Q: What does HSE06 give for an Ag_W center in scheelite-type WBaO4 (1 out of 4)?
A: The calculated widest band gap in the vicinity of the Fermi level is 1.919 eV, the calculated HOMO-LUMO gap is 1.608 eV, the total spin magnetic moment of the cell is 3 μ_B and the largest on-site spin moment is 0.808 μ_B.

Task: estimate the vdW-DF2 result for a P_S center in Ga2SSeTe in Cm (1 out of 6).
Answer: calculated widest band gap in the vicinity of the Fermi level 0.321 eV and calculated HOMO-LUMO gap 0.000 eV

Task: estimate the MS1 result for an In_Ge center (site 1 of 5) in Sn2Ge6Se7Te in Cm (1 out of 12).
Answer: calculated widest band gap in the vicinity of the Fermi level 0.456 eV and calculated HOMO-LUMO gap 0.000 eV

Task: estimate the r2SCAN+rVV10 result for a Ta_Mo center in MoW3Se4Te4 in P-6m2 (1 out of 4).
Answer: calculated widest band gap in the vicinity of the Fermi level 0.255 eV and calculated HOMO-LUMO gap 0.000 eV

Task: estimate the LDA result for CsNaCuP in P21/m.
Answer: calculated widest band gap in the vicinity of the Fermi level 0.567 eV and calculated HOMO-LUMO gap 0.567 eV

Q: What does HSE06 give for a Ge_Sb center (next to 3 Ga and 1 In) in Ga7InP6Sb2 in Pm (1 out of 4)?
A: The calculated widest band gap in the vicinity of the Fermi level is 0.606 eV and the calculated HOMO-LUMO gap is 0.000 eV.

Task: estimate the PBEsol result for InBa2SbO6 in Fm-3m.
Answer: calculated widest band gap in the vicinity of the Fermi level 0.886 eV and calculated HOMO-LUMO gap 0.886 eV

Q: What does SCAN0 give for an As_O center (site 2 of 3) in zinkosite (ZnSO4) (3.12% As substitution) (remark: doubtful)?
A: The calculated widest band gap in the vicinity of the Fermi level is 3.453 eV.